Simulation summary

Task: estimate the rev-vdW-DF2 result for the band of the antisymmetric N-C stretch of CH3 bonded to N (mixed with the rock of CH3 bonded to N; 2 modes per cell) at the reacting site after the step Si-H* + HfCp(NMe2)3 → Si-Hf(C5H5)(NMe2)2* + HNMe2 on H/Si(100)-(2×1) at 1 ML coverage (one H on each dimerized Si) (A_cell = 1.2 nm²) (remark: not checked against measurements; the product may have lower forms).
Answer: infrared intensity I⊥ (per cell, field perpendicular to the surface plane) 12 km/mol

Task: estimate the r2SCAN+rVV10 result for the etch step (*O)2SiF2 + CH2F2(g) → (*O)SiF3 + *OCH2F (CH2F2 breaking the Si-O back bond; once the site has reacted with 1 HF) on SiO₂ (amorphous, OH surface density 4.1/nm²) (at the silicon atom that originally has 1.57 and 1.58 Å Si-F bonds and 1.60 and 1.61 Å Si-O bonds, losing the 1.61 Å bond, 1.45 nm² per cell) (remark: not checked against measurements; one patch of a glass that a learned potential made; one site of one small amorphous model; the surface is metastable, as it has a lower form).
Answer: initial-state adsorption energy Ead (negative for binding) -0.48 eV, ΔE (separated reactants → product) -0.46 eV and energy of reaction from isolated reactants to product at the most favorable site sampled -0.57 eV

Q: What does harmonic transition-state theory on rev-vdW-DF2 give for the reaction Mo(acac)* → Mo(CH3C(O)CHC(CH2)O)* + H* on Mo(111) (acac: acetylacetonate) (remark: this method missed its lab check on barriers)?
A: The log10 of the forward rate constant in s⁻¹ at 200 °C is 9.0, the log10 of the forward rate constant in s⁻¹ at 300 °C is 9.6, the log10 of the forward rate constant in s⁻¹ at 400 °C is 10.1 and the log10 of the reverse rate constant in s⁻¹ at 300 °C, per site at unit coverages is 3.7.

Task: estimate the DFT-r2SCAN result for an O atom (bonded to 3 In and 1 Ga at 1.88 to 2.24 Å) in amorphous oxide with a metal composition of In:Ga:Zn = 4:2:3 (no defects, quench #5) (remark: such values missed their lab check; a learned potential made the glass; the sign means little, as η is near 1).
Answer: ¹⁷O QCC (C_Q) 0.87 MHz and η (EFG) 0.94